Computed values

According to optB88-vdW, Ruddlesden-Popper Ba2SnO4 in I4/mmm (+1.6% uniaxial strain along [001]) has an electron band mass of 0.36 m_e. Measurements on CdSe (P63mc) at ambient pressure find an electron mass of 0.13 m_e (at Γ). According to PBE, wurtzite CdSe in #186 (under 2 GPa pressure) has an electron band mass of 0.06 m_e. At the PBEsol level, AlBN2 in #160 shows an electron band mass of 0.40 m_e. At the PBEsol+U level, the sodium lithium cobalt oxide NaLiCo2O4 in #166 (periodic 1/1 multilayer) shows an electron band mass of 1.31 m_e. At the LDA level, the lead tantalum oxide PbTa2O6 in #162 shows an electron band mass of 0.85 m_e. At the LDA level, half-Heusler CoTiSb (biaxial ε∥ = -1.2%, (001) plane) (remark: doubtful) shows an electron band mass of 2.13 m_e. At the LDA level, H2CdO2 in P-3m1 (-0.8% biaxial strain in the (0001) plane) shows an electron band mass of 0.31 m_e. According to PBEsol, Ga3P2Sb in #119 has an electron band mass of 0.07 m_e.